First-principles data

trigonal V$_2$Re (space group P-3m1, No. 164) by PET-MAD-S 1.6 (machine-learned potential) => lowest optical-branch frequency at the BZ center (negative for an imaginary mode) 192.4 cm-1
rhombohedral Ga$_4$SiGe$_3$O$_{14}$ (space group R-3m, No. 166) by MACE-MPA-0 (machine-learned potential) => lowest optical-branch frequency at the BZ center (negative for an imaginary mode) -154.2 cm-1